Simulation summary

PBEsol+U+SOC predicts that Pu₂O₂S (P3̄m1) has a net magnetic moment μ of 1.83 μB/atom. PBEsol gives MnNi₅Cu₆ (Immm) (external pressure of 3 GPa) a net magnetic moment μ of 0.40 μB/atom. PBEsol gives CuZnSi₂O₆ (P3m1) a net magnetic moment μ of 0.10 μB/atom. TASK predicts that Mn₂Ru₅RhGa₄ (Cm) (remark: not the ground state) has a net magnetic moment μ of 0.50 μB/atom. SCAN predicts that LuCu₆N₈ (Fm3̄m) (remark: doubtful: the run may have ended in a false, metastable or unconverged electronic or spin state) has a net magnetic moment μ of 0.00 μB/atom. LDA gives Ti₂Ag₃ (I4/mmm) a net magnetic moment μ of 0.24 μB/atom. PBEsol predicts that Sc₃VCo₄ (R3̄m) has a net magnetic moment μ of 0.26 μB/atom. r²SCAN+rVV10 gives VSn₂Pt₂S₁₀ (P3̄m1) a net magnetic moment μ of 0.07 μB/atom. r2SCAN predicts that Au₅CoCu₄Bi₂ (Cm) (lattice parameters set to Ni₅CoCu₄Bi₂ values) (remark: doubtful: it relaxed to a cell whose proportions differ from the given one's by over 8%) has a net magnetic moment μ of 0.13 μB/atom. LDA gives C₄H₁₀Br₂CuN₁₀ (P1̄) a net magnetic moment μ of 0.04 μB/atom. LDA (VWN) predicts that MnPd2Au (Fm-3m) has a net magnetic moment μ of 1.13 μB/atom. HSE06 predicts that FeSbO₄ (I4₁md) (FM spin arrangement) has a net magnetic moment μ of 0.50 μB/atom.